Simulation summary

| compound | space group | theory | result | lab value |
|---|---|---|---|---|
| Au2BaGeSe4 | I222 | r2SCAN+rVV10 | density 6.94 g/cc; E_compound − E_competing phases 13 meV atom⁻¹; E_coh 3.86 eV atom⁻¹ | - |
| Ca3NS | P3m1 | r2SCAN | density 2.28 g/cc; E_compound − E_competing phases 143 meV atom⁻¹; E_coh 4.18 eV atom⁻¹; density of states at the Fermi level 0.20 per eV per atom | - |
| PbRbF3 | R3c | r2SCAN | density 5.66 g/cc; E_compound − E_competing phases 15 meV atom⁻¹; E_coh 3.93 eV atom⁻¹ | - |
| Au2RaSi2 | I4/mmm | r2SCAN | density 10.05 g/cc; E_compound − E_competing phases 125 meV atom⁻¹; E_coh 3.86 eV atom⁻¹; density of states at the Fermi level 0.39 per eV per atom | - |
| Zr2NaTe3 | R3m | PBEsol | density 6.38 g/cc; density of states at the Fermi level 0.59 per eV per atom | - |
| IrP | Pnma | r2SCAN | density 12.87 g/cc; E_compound − E_competing phases 202 meV atom⁻¹; E_coh 5.70 eV atom⁻¹; density of states at the Fermi level 0.33 per eV per atom | - |
| ZnCuZr2 | Fm-3m | r2SCAN | density 7.23 g/cc; E_compound − E_competing phases 59 meV atom⁻¹; E_coh 4.37 eV atom⁻¹ | - |
| MoNbTe4 | Cm | rev-vdW-DF2 | density 7.53 g/cc; E_compound − E_competing phases 16 meV atom⁻¹; density of states at the Fermi level 0.60 per eV per atom | - |
| Tl4CaO2 | P-3m1 | r2SCAN | density 9.23 g/cc; E_coh 3.48 eV atom⁻¹; density of states at the Fermi level 0.258 per eV per atom | - |
| ZrMgS2 | P63/mmc | r2SCAN | density 4.21 g/cc; E_compound − E_competing phases 75 meV atom⁻¹; E_coh 5.02 eV atom⁻¹ | - |
| Ca3S2Br2 | R-3m | r2SCAN+rVV10 | density 3.08 g/cc; E_compound − E_competing phases 8 meV atom⁻¹; E_coh 4.65 eV atom⁻¹ | - |
| Ru4Nb3Sc | P4/mmm | r2SCAN | density 9.57 g/cc; E_coh 6.47 eV atom⁻¹; density of states at the Fermi level 0.79 per eV per atom | - |
| In2TeS | R-3m | r2SCAN | density 6.18 g/cc; E_compound − E_competing phases 168 meV atom⁻¹; E_coh 2.93 eV atom⁻¹; density of states at the Fermi level 0.50 per eV per atom | - |
| OsFeTi2 | Fm-3m | r2SCAN | density 10.30 g/cc; E_compound − E_competing phases 5 meV atom⁻¹; E_coh 6.05 eV atom⁻¹; density of states at the Fermi level 0.18 per eV per atom | - |
| CsBiS2O8 | R-3 | r2SCAN+rVV10 | density 4.57 g/cc; E_compound − E_competing phases -18 meV atom⁻¹; E_coh 4.40 eV atom⁻¹ | - |
| AuRb | P63/mmc | r2SCAN+rVV10 | density 6.54 g/cc; E_coh 2.58 eV atom⁻¹; density of states at the Fermi level 0.413 per eV per atom | AuRb (CsCl type, Pm-3m): density = 6.78 g/cm³ |
| BiCsF6 | R-3 | r2SCAN | density 5.06 g/cc; E_compound − E_competing phases -128 meV atom⁻¹; E_coh 3.44 eV atom⁻¹ | - |
| Cu3GaBr2Cl4 | P31m | r2SCAN+D4 | density 3.88 g/cc; E_compound − E_competing phases 62 meV atom⁻¹ | - |
| SrPdH | P4/mmm | r2SCAN | density 6.10 g/cc; E_compound − E_competing phases 90 meV atom⁻¹; E_coh 3.31 eV atom⁻¹; density of states at the Fermi level 0.30 per eV per atom | - |
| Li2ZnSb | Fm-3m | r2SCAN+rVV10 | density 4.86 g/cc; E_coh 2.30 eV atom⁻¹; density of states at the Fermi level 0.218 per eV per atom | Li2ZnSb (CuHg2Ti type, F-43m): density = 4.93 g/cm³ (Zn/Li disordered on two sites, X-ray diffraction) |
| CdMg2P2 | P-3m1 | r2SCAN | density 3.66 g/cc; E_coh 2.77 eV atom⁻¹ | - |
| NbMgB4 | P6/mmm | r2SCAN | density 4.71 g/cc; E_compound − E_competing phases 11 meV atom⁻¹; E_coh 6.00 eV atom⁻¹; density of states at the Fermi level 0.34 per eV per atom | - |
| TcZr3Hf3Sb2 | P-62m | r2SCAN | density 9.87 g/cc; E_coh 5.85 eV atom⁻¹; density of states at the Fermi level 0.858 per eV per atom | - |
| ZrOSe | R-3m | r2SCAN+rVV10 | density 5.73 g/cc; E_compound − E_competing phases 55 meV atom⁻¹; E_coh 6.47 eV atom⁻¹ | - |
| GaIr2Ge3 | P-4m2 | r2SCAN | density 10.83 g/cc; E_coh 5.04 eV atom⁻¹; density of states at the Fermi level 0.49 per eV per atom | - |
| AgRbTe | Pnma | r2SCAN+rVV10 | density 5.05 g/cc; E_coh 2.86 eV atom⁻¹ | - |
| rock-salt MnO | - | r2SCAN+U | density 5.38 g/cc; E_compound − E_competing phases -104 meV atom⁻¹ | density = 5.4 g/cm³ (manganosite) |
| antiperovskite InY3C | - | r2SCAN | density 5.49 g/cc; E_compound − E_competing phases -110 meV atom⁻¹; E_coh 5.17 eV atom⁻¹; density of states at the Fermi level 0.07 per eV per atom | - |
| TiP2 | P4/nmm | r2SCAN | density 4.26 g/cc; E_compound − E_competing phases 46 meV atom⁻¹; E_coh 4.66 eV atom⁻¹; density of states at the Fermi level 0.40 per eV per atom | TiP2 (phase not stated): density = 4.272 g/cm³ (X-ray) |
| Rh2La3P | Cmmm | r2SCAN | density 7.10 g/cc; E_compound − E_competing phases 115 meV atom⁻¹; E_coh 5.38 eV atom⁻¹; density of states at the Fermi level 0.28 per eV per atom | - |
| BaHgTe2 | I41/amd | r2SCAN+rVV10 | density 6.63 g/cc; E_compound − E_competing phases 151 meV atom⁻¹; E_coh 2.99 eV atom⁻¹ | - |
| Pb2CaF6 | Immm | r2SCAN | density 6.56 g/cc; E_compound − E_competing phases 14 meV atom⁻¹; E_coh 4.55 eV atom⁻¹ | - |